First-principles data

Formula, Symmetry, System, Theory, "Nearest-neighbor distance of O at the dislocation core, charge state 0 [Å]", "net atomic charge of O at the dislocation core from Löwdin population analysis, charge state 0 [e]", "Core-centre distance of the minimum-energy site, charge 0 [Å]", ΔV/V (Voronoi) of its most favorable site in the clean core (q = 0) [%]
ZnS, #216, "S-site O at the 30° Zn-core Shockley partial, Burgers vector 1/6⟨112⟩, line along ⟨110⟩, glide plane (111), core structure: glide set, unreconstructed, one defect per 15.2 Å of line", r2SCAN meta-GGA, 1.93, -1.25, 2.4, -1.8